Calculated properties

formula & space group & case & theory & remark & result & measured \\
\hline
4H-SiC & P6$_{3}$mc, hexagonal & substitutional Be impurity at the C site (BeC), polytype 4H, cubic (k) C site, charge state -2, N$_{def}$ = 1E20 cm^-3, carrier scattering of phonons omitted & PBEsol (partly with r²SCAN force constants) + T-matrix and Boltzmann transport & the same calculation in r2SCAN missed its lab check on dopants that give free carriers; the defect's scattering is probably a little low; the change in the bonds probably reaches beyond the atoms calculated & lattice thermal conductivity perpendicular to the c axis at room temperature 261 W m-1 K-1; κ$_{L}$ ∥ c at room temperature 228 W m-1 K-1 & - \\
wurtzite GaN & P63mc & Zn on Ga's site, charge -1, no free-carrier scattering, averaged over directions & HSE06 (partly with r²SCAN force constants) + T-matrix and Boltzmann transport & the same calculation in r2SCAN missed its lab check on dopants that give free carriers; the defect's scattering is probably a little low & lattice thermal conductivity κ$_{L}$ (300 K, 1e17 defects/cm³) 239 W m-1 K-1; phonon thermal conductivity at room temperature and a defect density of 1 × 10¹⁸ cm⁻³ 238 W m-1 K-1; κ$_{ph}$ (T = 300 K, n$_{def}$ = 1 × 10¹⁹ cm⁻³) 231 W m-1 K-1; lattice thermal conductivity (LTC) with 1 × 10^20 defects/cm^3 at room temperature 190 W m-1 K-1; κ$_{lat}$(300 K) at a defect concentration of 1×10²¹ cm⁻³ 108 W m-1 K-1 & - \\
AlSb & F-43m, cubic & substitutional Mg impurity at the Al site (MgAl), charge state -1, free-carrier scattering neglected, defect concentration 1 × 10²⁰ cm⁻³ & HSE06 (partly with r²SCAN force constants) + T-matrix and Boltzmann transport & the same calculation in r2SCAN missed its lab check on dopants that give free carriers; the defect's scattering is probably a little low & lattice thermal conductivity (T = 300 K, boundary mean free path Λ$_{b}$ = 20 nm) 5.05 W m-1 K-1; lattice thermal conductivity (T = 300 K, boundary mean free path Λ$_{b}$ = 100 nm) 11.6 W m-1 K-1; lattice thermal conductivity (T = 300 K, boundary mean free path Λ$_{b}$ = 1000 nm) 23.8 W m-1 K-1 & - \\
α-Ga$_{2}$O$_{3}$ & R-3c, rhombohedral & substitutional As impurity at the Ga site (AsGa), neutral defects, 1 × 10²⁰ cm⁻³, directionally averaged & PBEsol (partly with r²SCAN force constants) + T-matrix and Boltzmann transport & the same calculation in r2SCAN missed its lab check; may not be converged in the phonon mesh & lattice thermal conductivity (T = 300 K, boundary mean free path Λ$_{b}$ = 20 nm) 5.42 W m-1 K-1; lattice thermal conductivity (T = 300 K, boundary mean free path Λ$_{b}$ = 100 nm) 8.19 W m-1 K-1; lattice thermal conductivity (T = 300 K, boundary mean free path Λ$_{b}$ = 1000 nm) 11.9 W m-1 K-1 & - \\
wurtzite AlN & P63mc & Cl on N's site, neutral, Cl relaxed off the site, 1e20 defects/cm³, averaged over directions & r²SCAN + T-matrix and Boltzmann transport & this method missed its lab check; the change in the bonds probably reaches beyond the atoms calculated & lattice thermal conductivity (T = 300 K, boundary mean free path Λ$_{b}$ = 20 nm) 24.6 W m-1 K-1; lattice thermal conductivity (T = 300 K, boundary mean free path Λ$_{b}$ = 100 nm) 44.3 W m-1 K-1; lattice thermal conductivity (T = 300 K, boundary mean free path Λ$_{b}$ = 1000 nm) 62.6 W m-1 K-1 & - \\
periclase (MgO) & - & substitutional Nb impurity at the Mg site (NbMg), charge state +3, free-carrier scattering neglected, defect concentration 1 × 10²⁰ cm⁻³ & PBEsol (partly with r²SCAN force constants) + T-matrix and Boltzmann transport & the same calculation in r2SCAN missed its lab check on dopants that give free carriers; the defect's scattering is probably a little low & lattice thermal conductivity (T = 300 K, boundary mean free path Λ$_{b}$ = 20 nm) 14.9 W m-1 K-1; lattice thermal conductivity (T = 300 K, boundary mean free path Λ$_{b}$ = 100 nm) 22.0 W m-1 K-1; lattice thermal conductivity (T = 300 K, boundary mean free path Λ$_{b}$ = 1000 nm) 28.9 W m-1 K-1 & - \\
wurtzite ZnO & P63mc & Fe on Zn's site, charge +1, 5 unpaired electrons, no free-carrier scattering, 1e20 defects/cm³, averaged over directions & r²SCAN + T-matrix and Boltzmann transport & this method missed its lab check on dopants that give free carriers; the defect's scattering is probably a little low; leaves out scattering by the defect's spin or reorientation & lattice thermal conductivity (T = 300 K, boundary mean free path Λ$_{b}$ = 20 nm) 10.4 W m-1 K-1; lattice thermal conductivity (T = 300 K, boundary mean free path Λ$_{b}$ = 100 nm) 20.5 W m-1 K-1; lattice thermal conductivity (T = 300 K, boundary mean free path Λ$_{b}$ = 1000 nm) 33.6 W m-1 K-1 & - \\
cubic BAs & - & substitutional Co impurity at the B site (CoB), defect charge -1, spin moment 3 μ$_{B}$, concentration 1·10²⁰ cm⁻³, neglecting scattering by free electrons and holes & HSE06 (partly with r²SCAN force constants) + T-matrix and Boltzmann transport & the same calculation in r2SCAN missed its lab check on dopants that give free carriers; leaves out scattering by the defect's spin or reorientation; from a small supercell, whose images affect the defect strongly & lattice thermal conductivity (T = 300 K, boundary mean free path Λ$_{b}$ = 20 nm) 18.3 W m-1 K-1; lattice thermal conductivity (T = 300 K, boundary mean free path Λ$_{b}$ = 100 nm) 47.3 W m-1 K-1; lattice thermal conductivity (T = 300 K, boundary mean free path Λ$_{b}$ = 1000 nm) 91.9 W m-1 K-1 & - \\
zinc blende GaAs & - & substitutional Sr impurity at the Ga site (SrGa), charge state -1, off-center Sr, free-carrier scattering neglected, defect concentration 1×10²⁰ cm⁻³ & r²SCAN + T-matrix and Boltzmann transport & this method missed its lab check on dopants that give free carriers; the defect's scattering is probably a little low; rough, as an atom is too loosely held to be harmonic & κ$_{lat}$ at room temperature with the defect modeled as a pure force-constant perturbation 16.7 W m-1 K-1 & - \\
wurtzite InN & - & - & r²SCAN + Boltzmann transport (3- and 4-phonon and isotope scattering) & only informally compared with measurements & lattice thermal conductivity perpendicular to the c axis at room temperature 115 W m-1 K-1; κ$_{L}$ ∥ c at room temperature 124 W m-1 K-1 & thermal conductivity = 1 W/(cm K) (wurtzite, 300 K) \\
ZnInGaO4 & R3m & Na on Zn's site, ordered model, charge -1, no free-carrier scattering, 1e20 defects/cm³ & PBEsol (partly with r²SCAN force constants) + T-matrix and Boltzmann transport & the same calculation in r2SCAN missed its lab check on dopants that give free carriers; the defect's scattering is probably a little low; the change in the bonds probably reaches beyond the atoms calculated; the real, disordered material conducts heat much less well & lattice thermal conductivity perpendicular to the c axis at room temperature 23.4 W m-1 K-1; κ$_{L}$ ∥ c at room temperature 17.6 W m-1 K-1 & - \\
monoclinic HfO2 & P21/c & In on Hf's site, charge -1, no free-carrier scattering, 1e20 defects/cm³, averaged over directions & r²SCAN + T-matrix and Boltzmann transport & this method missed its lab check on dopants that give free carriers; the host's anharmonic force constants fit less well than usual & κ$_{lat}$ at room temperature with the defects modeled as pure mass disorder 12.8 W m-1 K-1 & - \\
α-Al2O3 & R-3c & C on O's site, charge -2, no free-carrier scattering, 1e20 defects/cm³, averaged over directions & HSE06 (partly with r²SCAN force constants) + T-matrix and Boltzmann transport & the same calculation in r2SCAN missed its lab check on dopants that give free carriers; the defect's scattering is probably a little low; the change in the bonds probably reaches beyond the atoms calculated & lattice thermal conductivity (T = 300 K, boundary mean free path Λ$_{b}$ = 20 nm) 11.1 W m-1 K-1; lattice thermal conductivity (T = 300 K, boundary mean free path Λ$_{b}$ = 100 nm) 18.1 W m-1 K-1; lattice thermal conductivity (T = 300 K, boundary mean free path Λ$_{b}$ = 1000 nm) 27.0 W m-1 K-1 & - \\